Calculations on ordered In₀.₂₅Ga₀.₅Al₀.₂₅As [C2, No. 5] with GGA-PBEsol yield a me* of 0.04 m₀.
Calculations on a sheet of Hf2ZrS4Se2 [Cm] (2 layers) with LDA (remark: doubtful) yield a me* of 0.39 m₀.